Simulation summary

Q: What does PBEsol give for a (001) film of LuN (about 10 Å thick) (remark: doubtful)?
A: The electron work function is 2.9 eV.

Q: What does PBE+D3(BJ) give for InGaSe2 [R3m]?
A: The incompressibility is 29 GPa.

Q: What does PBEsol give for a (0001)-oriented film of tungsten disilicide (~9 Å thick, outermost Si replaced by As)?
A: The electronic density of states near the Fermi level (within about 0.2 eV) is 0.620 states/eV per atom.

Q: What does PBEsol give for In1 Mg5 [P-62m]?
A: The lattice parameter a is 5.528 Å and the lattice parameter c is 5.062 Å.

Q: What does r2SCAN give for Co1 Ni1 Si4 [Fddd]?
A: The electronic density of states near the Fermi level (within about 0.4 eV) is 0.180 states/eV per atom.

Q: What does r2SCAN+rVV10 give for an ultrathin sheet of Hf1 S10 Sn4 [C2/m] (2-layer slab) (remark: doubtful: it includes the strain energy of another functional's geometry)?
A: The cleaving energy is 0.5 J/m^2.

Task: estimate the PBEsol+D3 result for Sb substituting for Se (4-fold site) in K4SrSe2F2 [P4/mmm] (12.5% Sb) (remark: doubtful: it relaxed to a cell whose proportions differ from the given one's by over 8%).
Answer: calculated largest spacing between adjacent energy levels near the Fermi level 0.479 eV and calculated gap between the highest occupied and lowest unoccupied levels 0.479 eV

Q: What does PBE give for CuGaSSe [Cc]?
A: The ΔE$_{f}$ is -0.5 eV/atom.

Task: estimate the PBEsol result for Cu4In3Sn [Pmm2].
Answer: electronic density of states near the Fermi level (within about 0.4 eV) 0.329 states/eV per atom

Task: estimate the MACE-MPA-0 (machine-learned potential) result for the tungsten carbide(10-10) surface [P6$_{3}$/mmc] (12.6 Å slab).
Answer: surface energy σ 3.2 J/m^2
As measured, WC (P-6m2) has a mean surface energy of 2.8 J/m².

Q: What does PBE+D3(BJ) give for a neutral missing As atom ($\mathrm{v_{As}}$) in Al1 As1 Ga2 P2 [P3m1] (24-atom supercell, elemental reference states)?
A: The defect formation enthalpy ΔH$_{f}$ is 3.0 eV.

Q: What does rSCAN give for TaMoN2 [P-6]?
A: The electronic density of states near the Fermi level (within about 0.4 eV) is 0.496 states/eV per atom.